compound  space group  system  functional  remark  result
Ti2Ru3AgAl2  P4/mmm  -  PET-OMAD-S (machine-learned potential)  -  shear modulus (VRH average) 91.96 GPa; VRH Young's modulus 234.7 GPa; elastic tensor component C11 328.4 GPa; elastic tensor component C12 109.1 GPa; elastic tensor component C13 110.1 GPa; elastic tensor component C33 263.1 GPa
ZnSnBi2  I-42d  -  r²SCAN+rVV10  -  volume per atom 34.1 A^3/atom
ScPdCu  I4mm  -  PET-MAD-S 1.6 (machine-learned potential)  without LO-TO splitting  maximum zone-center phonon frequency (no LO-TO splitting) 240 cm^-1
MgCdC2N4  R-3m  1 + 1 superlattice  DFT (LDA)  -  volume per atom 11.6 A^3/atom